DFT results

BaSrTi2O6 (space group Cm), +1.6% biaxial strain in the (010) plane; DFT-PBEsol; longest center-to-vertex distance in the Ba coordination polyhedron: 2.950 Å; out-of-plane strain normal to (010): -0.750 %